Simulation summary

compound	symmetry	method	remark	enthalpy of mixing ΔH_mix from the Amm2 end members Nb4TaN5 and Nb4TaC5 [meV per atom]
Nb4TaC4N	Amm2, No. 38	DFT (LDA)	doubtful: it includes the strain energy of another functional's geometry	-13.33